DFT results

CaCuP (P63/mmc, no. 194), P-site S (S_P), substituted fraction x = 1/8 by LDA (remark: doubtful: it includes the strain energy of another functional's geometry) → substitutional energy -0.35 eV
SnSiGe2 (R3m), neutral Ge-on-Si antisite (site 2 of 2), 32-atom cell, from the pure elements by PBEsol → defect formation enthalpy ΔHf -0.13 eV